Computed values

compound & case & functional & remark & highest occupied state relative to that of the polar Pca2_1 film (anion alignment) [eV] & CBM position referenced to the CBM of the polar Pca21 film, using anion alignment [eV] \\
\hline
antipolar Pbca-Hf$_{0.5}$Zr$_{0.5}$O$_{2}$ with 12.5% of the host cations replaced by cerium & clamped to the polar phase's (111) plane at +2% biaxial strain, in its own lowest orientation, one quasi-random Hf14Zr14Ce4O64 cell & HSE06 on r2SCAN+rVV10 geometries & not checked against measurements & -0.05 & 0.02 \\
polar orthorhombic (Pca21) Hf0.5Zr0.5O2 with La on 6.25% of the cation sites and Ta on 6.25% of the cation sites & clamped to the polar phase's (001) plane at 0% biaxial strain, in its own lowest orientation, one quasi-random Hf14Zr14La2Ta2O64 cell & HSE06 on r2SCAN+rVV10 geometries & not checked against measurements & 0.00 & 0.00 \\
orthorhombic antipolar HfO$_{2}$ (space group No. 61, Pbca) containing gadolinium on 6.25% of its cation sites and charge-balancing oxygen vacancies on 1.56% of its O sites & clamped to the polar phase's (001) plane at +1% biaxial strain, in its own lowest orientation, one quasi-random Hf30Gd2O63 cell & HSE06 on r2SCAN+rVV10 geometries & not checked against measurements; 4f levels left out & -0.09 & 0.55 \\
monoclinic Hf$_{0.5}$Zr$_{0.5}$O$_{2}$, space group P21/c, anion-doped with nitrogen (3.12% of anion sites) and containing 1.56% compensating oxygen vacancies & clamped to the polar phase's (111) plane at 0% biaxial strain, in its own lowest orientation, one quasi-random Hf16Zr16O61N2 cell & HSE06 on r2SCAN+rVV10 geometries & not checked against measurements; the monoclinic phase is strongly distorted & 0.05 & 0.20 \\
tetragonal P42/nmc ZrO$_{2}$ with La substituting 12.5% of the cation sites and charge-compensating vacancies on 3.12% of the O sites & clamped to the polar phase's (001) plane at +2% biaxial strain, in its own lowest orientation, one quasi-random Zr28La4O62 cell & HSE06 on r2SCAN+rVV10 geometries & not checked against measurements; the polar phase is strongly distorted; the tetragonal cell is distorted, and is tetragonal only on average & -0.05 & 0.06 \\
Ba-substituted polar orthorhombic ZrO$_{2}$ with Ba on 6.25% of cation sites and 3.12% of the O sites vacant to compensate it & clamped to the polar phase's (111) plane at 0% biaxial strain, in its own lowest orientation, one quasi-random Zr30Ba2O62 cell & HSE06 on r2SCAN+rVV10 geometries & not checked against measurements & 0.00 & 0.00 \\
antipolar orthorhombic (Pbca) Hf0.5Zr0.5O2 with Ce on 6.25% of the cation sites & clamped to the polar phase's (001) plane at +3% biaxial strain, in its own lowest orientation, one quasi-random Hf15Zr15Ce2O64 cell & HSE06 on r2SCAN+rVV10 geometries & not checked against measurements & -0.07 & 0.08 \\
Hf$_{0.5}$Zr$_{0.5}$O$_{2}$, orthorhombic Pbca, antipolar, V_O site fraction 3.12%, uncompensated & clamped to the polar phase's (111) plane at 0% biaxial strain, in its own lowest orientation, one quasi-random Hf16Zr16O62 cell & HSE06 on r2SCAN+rVV10 geometries & not checked against measurements & -0.02 & 0.04 \\
antipolar orthorhombic (Pbca) HfO$_{2}$ co-doped with 6.25 cat.% Y and 6.25 cat.% Ta & clamped to the polar phase's (001) plane at 0% biaxial strain, in its own lowest orientation, one quasi-random Hf28Y2Ta2O64 cell & HSE06 on r2SCAN+rVV10 geometries & not checked against measurements & -0.12 & -0.10 \\
polar orthorhombic (Pca21) HfO$_{2}$ with La on 6.25% of the cation sites and Nb on 6.25% of the cation sites & clamped to the polar phase's (001) plane at -2% biaxial strain, in its own lowest orientation, one quasi-random Hf28La2Nb2O64 cell & HSE06 on r2SCAN+rVV10 geometries & not checked against measurements & -0.05 & -0.08 \\
orthorhombic antipolar Hf$_{0.5}$Zr$_{0.5}$O$_{2}$ (space group No. 61, Pbca) containing gallium on 12.5% of its cation sites and charge-balancing oxygen vacancies on 3.12% of its O sites & clamped to the polar phase's (001) plane at +2% biaxial strain, in its own lowest orientation, one quasi-random Hf14Zr14Ga4O62 cell & HSE06 on r2SCAN+rVV10 geometries & not checked against measurements; the polar phase is strongly distorted & 0.07 & -0.01 \\
polar o-Hf$_{0.5}$Zr$_{0.5}$O$_{2}$ with 6.25% of the cations replaced by Sn & clamped to the polar phase's (001) plane at +2% biaxial strain, in its own lowest orientation, one quasi-random Hf15Zr15Sn2O64 cell & HSE06 on r2SCAN+rVV10 geometries & not checked against measurements & -0.02 & 0.03 \\